ZrO2 (space group P42/nmc), interstitial Ru, with the pure elements as reservoirs; rev-vdW-DF2 with HSE06 band edges (remark: a lower state may be missing; not checked against measurements); formation energy with Fermi level in mid gap 3.46 eV; most stable charge with Fermi level in mid gap 2 e
amorphous Ga2O3, O atom (neighbours Ga at 1.89 Å (which has 4 O), Ga at 1.95 Å (4 O), Ga at 1.99 Å (5 O); H at 1.54 Å; 1.54 Å from the defect) with the most spin in its sphere at interstitial H (charge 0; as H on metal; nearest metals Ga at 1.8 Å, Ga at 1.9 Å, Ga at 2.4 Å, Ga at 2.9 Å and Ga at 3.0 Å); DFT (r2SCAN) (remark: a learned potential made the glass; the structure isn't a minimum in HSE06; this form is never the stable one in HSE06); net s spin on the atom (in its PAW sphere) 0.019 electrons; net p spin on the atom (in its PAW sphere) 0.206 electrons
wurtzite GaN with Be on 8.33% of the cation sites and Zr on 8.33% of the cation sites, stress-free, one quasi-random Ga40Be4Zr4N48 cell, single domain; DFT (r2SCAN) (remark: not checked against measurements); elastic constant C11 330 GPa; elastic constant C12 130 GPa; elastic constant C13 105 GPa; elastic constant C33 342 GPa; elastic constant C44 87 GPa
aqueous species Ga(C$_{6}$H$_{5}$O$_{2}$)(H$_{2}$O)$_{4}$²⁺, octahedral, singlet, ligand bound by 1 phenolic O and 1 phenolic OH, protonated at coordinated phenolic O; ligand, in any protonation state: catecholate; B3LYP-D4/C-PCM with 12 explicit outer waters; mean bond length from Ga to the ligand's phenolic O 1.925 Å; mean bond length from Ga to the ligand's phenolic OH 2.050 Å; mean bond length from Ga to water 2.010 Å; number of hydrogen bonds donated to the outer waters 9; number of hydrogen bonds accepted from the outer waters 3
lone Cu adatom on Cu(111) strained biaxially by +3%; transition-state theory on RPBE with r²SCAN+rVV10's prefactor (remark: not checked against measurements; only a scale, as the barrier is under 3 kT); rate per path of hopping in the easiest direction (25 °C) 2.1e+11 s⁻¹; rate per path of hopping in the easiest direction (100 °C) 3.3e+11 s⁻¹; rate per path of hopping in the easiest direction (250 °C) 5.6e+11 s⁻¹; rate per path of hopping in the easiest direction (400 °C) 7.5e+11 s⁻¹
reaction Co(CH3NC(CH2)NCH3)(Me-amd)* → Co(Me-amd)* + CH3NC(CH2)NCH3* on Si-terminated CoSi2(111), Me-amd: N,N'-dimethylacetamidinate; harmonic transition-state theory on RPBE//rev-vdW-DF2 (remark: the barrier may be too low, as DFT didn't follow the whole path); log10 of the forward rate constant in s⁻¹ (200 °C) 5.2; log10 of the forward rate constant in s⁻¹ (300 °C) 6.9; log10 of the forward rate constant in s⁻¹ (400 °C) 8.0; log10 of the backward rate constant in s⁻¹ (300 °C, per site at unit coverages) -2.3
aqueous cleavage of the Si-O bond of Si-OH at a corner of the cage Si4O6, whose other corners bear H (a cluster model of SiO2) by HF with H3O⁺, 3 further explicit waters, etchant at 1 mol/L, its parts already together, associative path; PBE0-D3(BJ)/SMD//B3LYP-D4 (remark: this method missed its lab check; in ωB97M-V/SMD it lies below a neighboring minimum, so is no barrier from that side); Gibbs energy of the second transition state relative to the separated reactants (H transfer, 25 °C) 36.6 kJ/mol
bare Ru(0001), reaction HfCl4 → HfCl3* + Cl* at a full inhibitor layer of pyridine (bound by pyridine → pyridine*; 2.5 per nm²), less one molecule per cell,, 1.57 nm² cell, gas at 10 Pa; transition-state theory on rev-vdW-DF2//r²SCAN+rVV10 (remark: not checked against measurements; an unconfirmed saddle; the inhibitors move aside, over an unknown barrier; with estimated vibrations); Arrhenius activation energy of the reaction from the adsorbed state (250 °C) 0.84 eV; log10 of the rate constant of the reaction from the adsorbed state in s⁻¹ (250 °C) 5.0; log10 of the reverse rate constant in s⁻¹ (250 °C) 4.7; log10 of the forward rate per site in s⁻¹, ignoring the reverse reaction (250 °C) 4.1
α-cristobalite SiO$_{2}$(101) slab terminated by 4.9 single Si–OH groups per nm² of surface, etch step (*O)3SiF + MeOH(g) → (*O)2SiF(OCH3) + *OH (MeOH breaking the Si-O back bond), 1.63 nm² cell; HSE06-D3(BJ)//r²SCAN+rVV10 with a CCSD(T) cluster correction (remark: not checked against measurements); adsorption energy before reaction (negative if bound) -0.71 eV; reaction energy (from the separated reactants to the product) 0.51 eV
reaction Ti(CH3)* → Ti* + CH3* on Si-terminated TiSi(210) (axes b < c < a); RPBE//rev-vdW-DF2 (remark: this method puts whole depositions too far uphill); reaction energy (each species adsorbed separately) 0.83 eV
first transition state in the aqueous oxidation of the Si-Si bond of SiF2-Si on an edge of a ten-atom cage cut from silicon and capped with H, as on a (100) face (a cluster model of silicon) by peracetic acid, 3 further explicit waters, etchant at 1 mol/L, multistep oxidation; at this point: Si-O forms and H transfer; ωB97M-V/SMD//B3LYP-D4; Si-Si Wiberg bond order (bond to the leaving group) 0.92; intrinsic atomic orbital charge on the central Si 1.18 e; intrinsic atomic orbital charge on the leaving Si -0.01 e; Si-O Wiberg bond order (forming bond) 0.23
hydrogenated amorphous silicon, with 10% H (modelled as H12Si108), one H2 molecule, at one cell's bottleneck, in a ring of 8 Si atoms, centred 1.19 Å from the nearest atom of the undisturbed glass, closest contact H to H 1.62 Å; PBE0-D3(BJ) on r²SCAN+rVV10 geometries (remark: not checked against measurements; a learned potential made the glass; for the intact gas, which may also react with the glass); barrier to permeation (highest point of the easiest path through the glass, relative to the free gas) 1.33 eV; barrier to diffusion (highest point of the easiest path through the glass, relative to the lowest site) 1.49 eV
amorphous InGaZnO4, Ga atom (bonded to 4 O; 3.24 Å from the defect) at interstitial H (charge +1; as a hydroxyl; nearest metals In at 2.3 Å, Ga at 2.4 Å, In at 2.5 Å, Ga at 2.6 Å and Ga at 2.9 Å); HSE06 on r²SCAN geometries (remark: such values missed their lab check; a learned potential made the glass); quadrupole coupling C_Q of ⁷¹Ga 16.1 MHz
unimolecular decomposition WCl$_{2}$Br⁻ → Cl⁻ + WClBr in vacuum; ωB97M-V//ωB97X-D3(BJ) (remark: not checked against measurements; a ground state's spin is unsure); dissociation energy at 0 K 2.80 eV
V$_{2}$AlC (space group P6$_{3}$/mmc), copper diffusion via vacancies, on Al's site, paired with a vacancy of Al; DFT (r2SCAN); magnetic moment of Cu (in the lowest state) 0.0 μB; relaxation volume (in the lowest state) -2.1 Å³; shortest Cu-V distance (in the lowest state) 2.73 Å; shortest Cu-Al distance (in the lowest state) 2.79 Å
second transition state for Ga–N bond cleavage in Ga(OH)$_{2}$(H$_{2}$O)-NHGa(OH)$_{2}$(H$_{2}$O) (GaN cluster model) by HBr in aqueous solution, 3 further explicit waters, etchant at 1 mol/L, its parts already together, a path on which the metal first binds the new group; at this point: Ga-N breaks; ωB97M-V/SMD//B3LYP-D4; Ga-N Wiberg bond order (bond to the leaving group) 0.12; intrinsic atomic orbital charge on the central Ga 1.14 e; intrinsic atomic orbital charge on the leaving N -0.98 e